Calculated properties

zinc blende GaAs [#216], Sn_Ga–O_As pair, charge +1, spin 1/2, about C3v symmetry, nucleus: As with 4 Ga at 2.45 to 2.46 Å, 6.26 Å from the atom with the most spin, mean of 3 alike by r²SCAN on HSE06 geometries (remark: this charge is never the stable one; the isotropic part lacks core polarization; in a test radical the isotropic part was over 25% off the all-electron value) -> ⁷⁵As isotropic hfcc 24.2 MHz, axial component T of the As-75 hyperfine tensor (A∥ = a_iso + 2T) 8.36 MHz